Calculations on Cu2MgSnTe4 [I-42m] with r2SCANh yield a volume of 29.9 Å³/atom. Calculations on kalicinite (potassium hydrogen carbonate) with hybrid DFT (HSE06) yield a computed least direct gap of 7.20 eV. Calculations on triclinic TaTe2Cl6 [P-1] with HSE06 with spin-orbit coupling yield a computed band gap of 1.33 eV. Calculations on orthorhombic CsNdHgTe3 [Cmcm] with r2SCAN+rVV10 yield a formation energy of -1.21 eV/atom. Calculations on CaNiIr [Imma] with DFT (r2SCAN) yield a density of 9.86 g/cm³, an energy above competing phases of 20 meV/atom, a cohesive energy of 5.01 eV/atom and a states at Fermi level of 0.65 per eV per atom. With r2SCAN+U, we obtain for monoclinic Li2Mn5F12 [C2/m] a shear modulus of 32 GPa and a Young's modulus of 87 GPa. With DFT (r2SCAN), we obtain for Cu3Au-type TaIr3 a shear modulus of 230 GPa and a Young's modulus of 566 GPa. With DFT (r2SCAN), we obtain for BeZnSn2As4 [I-4] an electronic permittivity by r2SCAN of 12.39. With DFT (r2SCAN), we obtain for the (111) surface of Ru2NbAl [Fm-3m] a surface energy of 3.33 J/m2. With HSE06, as a correction to r2SCAN+rVV10, we obtain for a double perovskite Ba2YBiO6(100) slab [Fm-3m] (remark: from the mean of two faces 0.6 eV apart; the crystal distorts in a learned potential) an ionisation energy by HSE06 of 5.67 eV and an electron affinity by HSE06 of 1.73 eV. With r2SCAN+rVV10, we obtain for a monoclinic BaGdCl5(111) slab [C2/c] (remark: about 1.2 eV less on a face of like energy) a semilocal electron affinity of 4.21 eV and a semilocal ionisation energy of 7.59 eV. With RPBE, we obtain for an orthorhombic Pd2B(120) slab [Pnnm] a surface energy of 1.22 J/m2. Calculations on tetragonal Mg3BeSe4 [I-42m] with HSE06+D3 yield a computed band gap of 3.91 eV. Calculations on a rhombohedral Zr3N2(10-14) slab [R-3c] with DFT-PBEsol yield a surface energy of 2.36 J/m2. Calculations on the (001) surface of Cu2MgSiTe3S [Cm] with DFT (r2SCAN) (remark: may be polar) yield a surface energy of 0.66 J/m2. With DFT (r2SCAN), we obtain for KMo3Te3 [P63/m] a net magnetic moment of 0.00 μB/atom. Calculations on Sc5SiTe5 [C2/m] with DFT-PBEsol yield a net magnetic moment of 0.00 μB/atom. Calculations on an alpha-thallium metal(11-23) slab with r2SCAN+rVV10 yield a surface energy of 0.56 J/m2. As measured, Tl (phase not stated) has a mean surface energy of 0.56 J/m² (553 K). Calculations on Ba3SrNb2O9 [P-3m1] with DFT (r2SCAN) yield a formation energy of -3.19 eV/atom. Calculations on tetragonal NaIn2AsSe2 [I-4m2] with r2SCAN+rVV10 yield a density of 4.55 g/cm³, an energy above competing phases of 49 meV/atom and a cohesive energy of 3.23 eV/atom. With DFT (r2SCAN), we obtain for Tm3Cu4Si4 [Immm] a density of 8.20 g/cm³, an energy above competing phases of -10 meV/atom and a states at Fermi level of 0.20 per eV per atom. With DFT (r2SCAN), we obtain for a monoclinic Dy2Ta3Ge4(001) slab [P21/c] a work function of 3.45 eV. Calculations on Bi3AsTe6 [R3m] with r2SCAN+rVV10 yield a density of 7.30 g/cm³, an energy above competing phases of 22 meV/atom and a cohesive energy of 2.73 eV/atom. Calculations on triclinic Y8Ir8Si4B [P-1] (NM calculation) with DFT (r2SCAN) yield a density of 9.46 g/cm³, a cohesive energy of 6.43 eV/atom and a states at Fermi level of 0.657 per eV per atom. Calculations on an orthorhombic TaMoB(101) slab [Cmcm] with DFT (r2SCAN) yield a surface energy of 3.20 J/m2. Calculations on ZnBiSb [C2/m] with DFT (r2SCAN) yield a volume of 30.9 Å³/atom. Calculations on rhombohedral Pd3CuGa4 [R3] with DFT (r2SCAN) yield a net magnetic moment of 0.00 μB/atom. Calculations on a cubic Pb7SnTe8(100) slab [Fm-3m] with r2SCAN+rVV10 yield a semilocal electron affinity of 3.64 eV and a semilocal ionisation energy of 4.23 eV. With DFT (r2SCAN), we obtain for an orthorhombic NbMoB(130) slab [Cmcm] a surface energy of 3.50 J/m2. With DFT (r2SCAN), we obtain for a rhombohedral Ra12CaAu7(4-1-32) slab [R-3] a work function of 2.36 eV. Calculations on cubic Mn7GaN2 [Fm-3m] with DFT (r2SCAN) yield a shear modulus of 83 GPa and a Young's modulus of 204 GPa. With DFT (r2SCAN), we obtain for Sn as a dilute alloying solute in orthorhombic Zr2TiN [Immm] a heat of solution of Sn of 1.42 eV, a heat of solution of Sn at saturation of 3.11 eV and a change of volume by one atom of Sn of -0.4 Å³.